1. α-cristobalite SiO2(101) with 4.9 single silanols per nm², band of the Hf-Cl stretch of Cl bonded to Hf (mixed with the Hf-O stretch of OH bonded to Hf and Sn; one mode per cell) at the reacting site after the step Sn-O-H* + HfCl4 → Sn-O-HfCl3* + HCl (earlier: SnCl4 binds at O-H and loses Cl as HCl, then H2O replaces the grafted group's Cl with OH, releasing HCl (three times)), 1.6 nm² cell: r2SCAN+rVV10 (remark: the product may have lower forms; less sure, as it couples to atoms that were held) fraction of the band's vibrational character from the assigned motion 51 %